DFT results

Within HSE06 + Boltzmann transport with a constant mean free path, strontium digallide (No. 191) (r2SCAN structure) (remark: not checked against measurements) is found to have a [ρ(B) − ρ(0)]/ρ(0) (orbital, B ⊥ J, mean of three axes, Bλ = 100 T nm) of 0.44 %, a [ρ(B) − ρ(0)]/ρ(0) (orbital, B ⊥ J, mean of three axes, Bλ = 1000 T nm) of 19 %, a longitudinal orbital MR (three-axis average, field × mean free path = 100 T nm) of 0.097 % and a longitudinal orbital MR (three-axis average, field × mean free path = 1000 T nm) of 4.4 %. Within r2SCAN + Boltzmann transport with a constant mean free path, KNb4O6 (P4/mmm) (r2SCAN structure) (remark: not checked against measurements) is found to have a [ρ(B) − ρ(0)]/ρ(0) (orbital, B ⊥ J, mean of three axes, Bλ = 100 T nm) of 0.54 %, a [ρ(B) − ρ(0)]/ρ(0) (orbital, B ⊥ J, mean of three axes, Bλ = 1000 T nm) of 22 %, a longitudinal orbital MR (three-axis average, field × mean free path = 100 T nm) of 0.13 % and a longitudinal orbital MR (three-axis average, field × mean free path = 1000 T nm) of 4.4 %. Ca1 In1 (No. 221) (r2SCAN structure) was studied in LAK + Boltzmann transport with a constant mean free path (remark: not checked against measurements; the lattice has imaginary phonons at 295 K in one or more functionals), where its [ρ(B) − ρ(0)]/ρ(0) (orbital, B ⊥ J, mean of three axes, Bλ = 100 T nm) equals 1.2 %, its [ρ(B) − ρ(0)]/ρ(0) (orbital, B ⊥ J, mean of three axes, Bλ = 1000 T nm) equals 26 %, its longitudinal orbital MR (three-axis average, field × mean free path = 100 T nm) equals 0.096 % and its longitudinal orbital MR (three-axis average, field × mean free path = 1000 T nm) equals 1.5 %. Within LAK + Boltzmann transport with a constant mean free path, LuNiAl2 (Cmcm) (r2SCAN structure, axes a < c < b) (remark: not checked against measurements) is found to have a [ρ(B) − ρ(0)]/ρ(0) (orbital, B ⊥ J, mean of three axes, Bλ = 100 T nm) of 0.93 %, a [ρ(B) − ρ(0)]/ρ(0) (orbital, B ⊥ J, mean of three axes, Bλ = 1000 T nm) of 24 %, a longitudinal orbital MR (three-axis average, field × mean free path = 100 T nm) of 0.38 % and a longitudinal orbital MR (three-axis average, field × mean free path = 1000 T nm) of 8.8 %. B4 Lu1 Ni1 (No. 55) (r2SCAN structure, axes c < a < b) was studied in HSE06 + Boltzmann transport with a constant mean free path (remark: not checked against measurements), where its [ρ(B) − ρ(0)]/ρ(0) (orbital, B ⊥ J, mean of three axes, Bλ = 100 T nm) equals 2.0 %, its [ρ(B) − ρ(0)]/ρ(0) (orbital, B ⊥ J, mean of three axes, Bλ = 1000 T nm) equals 51 %, its longitudinal orbital MR (three-axis average, field × mean free path = 100 T nm) equals 1.2 % and its longitudinal orbital MR (three-axis average, field × mean free path = 1000 T nm) equals 25 %. Cu2 P2 Zr1 (No. 164) (r2SCAN structure) was studied in PBEsol + Boltzmann transport with a constant mean free path (remark: not checked against measurements), where its [ρ(B) − ρ(0)]/ρ(0) (orbital, B ⊥ J, mean of three axes, Bλ = 100 T nm) equals 2.5 %, its [ρ(B) − ρ(0)]/ρ(0) (orbital, B ⊥ J, mean of three axes, Bλ = 1000 T nm) equals 78 %, its longitudinal orbital MR (three-axis average, field × mean free path = 100 T nm) equals 1.2 % and its longitudinal orbital MR (three-axis average, field × mean free path = 1000 T nm) equals 33 %. Within r2SCAN + Boltzmann transport with a constant mean free path, niobium tin carbide MAX phase (r2SCAN structure) (remark: not checked against measurements) is found to have a [ρ(B) − ρ(0)]/ρ(0) (orbital, B ⊥ J, mean of three axes, Bλ = 100 T nm) of 0.67 %, a [ρ(B) − ρ(0)]/ρ(0) (orbital, B ⊥ J, mean of three axes, Bλ = 1000 T nm) of 24 %, a longitudinal orbital MR (three-axis average, field × mean free path = 100 T nm) of 0.23 % and a longitudinal orbital MR (three-axis average, field × mean free path = 1000 T nm) of 6.8 %. L12 Pd3Sn (No. 221) (r2SCAN structure) was studied in PBEsol + Boltzmann transport with a constant mean free path (remark: not checked against measurements), where its [ρ(B) − ρ(0)]/ρ(0) (orbital, B ⊥ J, mean of three axes, Bλ = 100 T nm) equals 3.2 %, its [ρ(B) − ρ(0)]/ρ(0) (orbital, B ⊥ J, mean of three axes, Bλ = 1000 T nm) equals 92 %, its longitudinal orbital MR (three-axis average, field × mean free path = 100 T nm) equals 1.3 % and its longitudinal orbital MR (three-axis average, field × mean free path = 1000 T nm) equals 15 %. Within r2SCAN+SOC + Boltzmann transport with a constant mean free path, Co1 Nb4 Si1 (No. 124) (r2SCAN structure) (remark: not checked against measurements) is found to have a [ρ(B) − ρ(0)]/ρ(0) (orbital, B ⊥ J, mean of three axes, Bλ = 100 T nm) of 2.8 %, a [ρ(B) − ρ(0)]/ρ(0) (orbital, B ⊥ J, mean of three axes, Bλ = 1000 T nm) of 71 %, a longitudinal orbital MR (three-axis average, field × mean free path = 100 T nm) of 1.2 % and a longitudinal orbital MR (three-axis average, field × mean free path = 1000 T nm) of 25 %. ullmannite-type PdSbS (No. 198) (r2SCAN structure) was studied in r2SCAN + Boltzmann transport with a constant mean free path (remark: not checked against measurements), where its [ρ(B) − ρ(0)]/ρ(0) (orbital, B ⊥ J, mean of three axes, Bλ = 100 T nm) equals 1.7 %, its [ρ(B) − ρ(0)]/ρ(0) (orbital, B ⊥ J, mean of three axes, Bλ = 1000 T nm) equals 73 %, its longitudinal orbital MR (three-axis average, field × mean free path = 100 T nm) equals 0.57 % and its longitudinal orbital MR (three-axis average, field × mean free path = 1000 T nm) equals 16 %. Within HSE06 + Boltzmann transport with a constant mean free path, B1 Co1 Re1 (No. 62) (r2SCAN structure, axes b < a < c) (remark: not checked against measurements) is found to have a [ρ(B) − ρ(0)]/ρ(0) (orbital, B ⊥ J, mean of three axes, Bλ = 100 T nm) of 1.3 %, a [ρ(B) − ρ(0)]/ρ(0) (orbital, B ⊥ J, mean of three axes, Bλ = 1000 T nm) of 39 %, a longitudinal orbital MR (three-axis average, field × mean free path = 100 T nm) of 0.53 % and a longitudinal orbital MR (three-axis average, field × mean free path = 1000 T nm) of 9.0 %. Within PBEsol + Boltzmann transport with a constant mean free path, Ga2 La1 Ni1 (No. 65) (r2SCAN structure, axes a < c < b) (remark: not checked against measurements) is found to have a [ρ(B) − ρ(0)]/ρ(0) (orbital, B ⊥ J, mean of three axes, Bλ = 100 T nm) of 2.3 %, a [ρ(B) − ρ(0)]/ρ(0) (orbital, B ⊥ J, mean of three axes, Bλ = 1000 T nm) of 56 %, a longitudinal orbital MR (three-axis average, field × mean free path = 100 T nm) of 1.2 % and a longitudinal orbital MR (three-axis average, field × mean free path = 1000 T nm) of 25 %. PdBe5 (F-43m) (r2SCAN structure) was studied in LAK + Boltzmann transport with a constant mean free path (remark: not checked against measurements), where its [ρ(B) − ρ(0)]/ρ(0) (orbital, B ⊥ J, mean of three axes, Bλ = 100 T nm) equals 1.0 %, its [ρ(B) − ρ(0)]/ρ(0) (orbital, B ⊥ J, mean of three axes, Bλ = 1000 T nm) equals 63 %, its longitudinal orbital MR (three-axis average, field × mean free path = 100 T nm) equals 0.34 % and its longitudinal orbital MR (three-axis average, field × mean free path = 1000 T nm) equals 6.2 %. CaIrIn4 (Pmma) (r2SCAN structure, axes b < c < a) was studied in HSE06 + Boltzmann transport with a constant mean free path (remark: not checked against measurements), where its [ρ(B) − ρ(0)]/ρ(0) (orbital, B ⊥ J, mean of three axes, Bλ = 100 T nm) equals 1.2 %, its [ρ(B) − ρ(0)]/ρ(0) (orbital, B ⊥ J, mean of three axes, Bλ = 1000 T nm) equals 39 %, its longitudinal orbital MR (three-axis average, field × mean free path = 100 T nm) equals 0.43 % and its longitudinal orbital MR (three-axis average, field × mean free path = 1000 T nm) equals 8.4 %. Within PBEsol + Boltzmann transport with a constant mean free path, BaPd2Sb2 (P4/nmm) (r2SCAN structure) (remark: not checked against measurements) is found to have a [ρ(B) − ρ(0)]/ρ(0) (orbital, B ⊥ J, mean of three axes, Bλ = 100 T nm) of 4.2 %, a [ρ(B) − ρ(0)]/ρ(0) (orbital, B ⊥ J, mean of three axes, Bλ = 1000 T nm) of 77 %, a longitudinal orbital MR (three-axis average, field × mean free path = 100 T nm) of 1.9 % and a longitudinal orbital MR (three-axis average, field × mean free path = 1000 T nm) of 19 %. HfRh (Pm-3m) (r2SCAN structure) was studied in HSE06 + Boltzmann transport with a constant mean free path (remark: not checked against measurements; the lattice has imaginary phonons at 295 K in one or more functionals), where its [ρ(B) − ρ(0)]/ρ(0) (orbital, B ⊥ J, mean of three axes, Bλ = 100 T nm) equals 0.75 %, its [ρ(B) − ρ(0)]/ρ(0) (orbital, B ⊥ J, mean of three axes, Bλ = 1000 T nm) equals 21 %, its longitudinal orbital MR (three-axis average, field × mean free path = 100 T nm) equals 0.41 % and its longitudinal orbital MR (three-axis average, field × mean free path = 1000 T nm) equals 10 %.